We ran rSCAN on Na2CuSiS2Se2 [Fmm2, #42] and found that its density of electronic states g(E) within roughly 0.2 eV on either side of the Fermi level is 0.684 states/eV per atom.

We ran vdW-DF2 on LaYCu2Si2 [P-3m1, #164] and found that its density of electronic states g(E) within roughly 0.2 eV on either side of the Fermi level is 0.355 states/eV per atom.

When Sb3AlN3P [P3m1, #156] (on the lattice of In3AlN3P) is calculated with HSE06, the density of electronic states g(E) within roughly 0.2 eV on either side of the Fermi level is 0.255 states/eV per atom.

When Sc4HfAg [P4/mmm, #123] is calculated with HISS, the density of electronic states g(E) within roughly 0.2 eV on either side of the Fermi level is 0.747 states/eV per atom.

We ran TM on SrNi2As2 [P-3m1] and found that its density of electronic states g(E) within roughly 0.2 eV on either side of the Fermi level is 0.617 states/eV per atom.

When SnSi2 [I41/amd, #141] (on the lattice of GeSi2) is calculated with SOGGA11, the density of electronic states g(E) within roughly 0.2 eV on either side of the Fermi level is 0.117 states/eV per atom.

We ran rVV10+SOC on ReSn2S2Se4 [P3m1, #156] and found that its density of electronic states g(E) within roughly 0.2 eV on either side of the Fermi level is 0.402 states/eV per atom.

When L12 HfIr3 (at 2 GPa) is calculated with HSE06, the density of electronic states g(E) within roughly 0.2 eV on either side of the Fermi level is 0.478 states/eV per atom and the average Fermi velocity is 6.207 10⁵ m/s.

We ran HISS on ordered CaGa0.5Al0.5 [R3m, #160] (on the lattice of Ba2GaAl) and found that its density of electronic states g(E) within roughly 0.2 eV on either side of the Fermi level is 0.274 states/eV per atom and its average Fermi velocity is 4.216 10⁵ m/s.

When ZrMoN2 [Pmmn, #59] is calculated with PBEsol, the density of electronic states g(E) within roughly 0.2 eV on either side of the Fermi level is 0.533 states/eV per atom.

We ran r2SCAN on Nb2AgC [P63/mmc, #194] and found that its density of electronic states g(E) within roughly 0.2 eV on either side of the Fermi level is 0.516 states/eV per atom.

We ran r2SCAN on Cu2Ag3 [C2/m, #12] and found that its density of electronic states g(E) within roughly 0.2 eV on either side of the Fermi level is 0.265 states/eV per atom.

We ran BLYP on Zr3Ag2PdAl3 [P-62m] (on the lattice of Zr3Rh2PdAl3) and found that its density of electronic states g(E) within roughly 0.2 eV on either side of the Fermi level is 0.509 states/eV per atom.

We ran optB88-vdW on Ti4IrZn [P4/mmm, #123] and found that its density of electronic states g(E) within roughly 0.2 eV on either side of the Fermi level is 0.701 states/eV per atom.

We ran PBEsol on Y2NiAuC [P4/mmm, #123] (on the lattice of Y2NiCuC) and found that its density of electronic states g(E) within roughly 0.2 eV on either side of the Fermi level is 0.635 states/eV per atom, its highest spin moment of any atom is 0.000 μB, its unscreened plasma energy averaged over polarisation directions is 4.602 eV, its Drude ħω_p (ab-plane component) is 4.051 eV, its ħω_p,c is 5.543 eV and its product of resistivity and electron mean free path, averaged over directions is 11.32 10⁻¹⁶ Ω m².

We ran OFR2 on Ta2Co3Al [Cmmm, #65] and found that its density of electronic states g(E) within roughly 0.2 eV on either side of the Fermi level is 0.925 states/eV per atom.